r2SCAN+rVV10 on rescaled rev-vdW-DF2 geometries run on Si-terminated (021) surface of C49-TiSi2 containing one Sb-on-Ti point defect at a depth of 1.0 Å, a shortest, c intermediate, b longest axis, Sb relaxes off-site (remark: the same calculation in rev-vdW-DF2 missed its lab check on pure metals; the real surface would probably be partly covered by its own adatoms; metastable, as the impurity lies lower away from the site) finished: substitution energy (Sb taken from gaseous SbH3 minus 3/2 H2, Ti returned to solid Ti) = 1.14 eV
rev-vdW-DF2 run on single Pd dopant replacing a host atom 0.7 Å under the Ru(10-10) surface (remark: this method missed its lab check on pure metals) finished: substitution energy (Pd taken from solid Pd, Ru returned to solid Ru) = 0.05 eV, segregation energy (from the like site 4.6 Å deep, negative if this site is favored) = -0.40 eV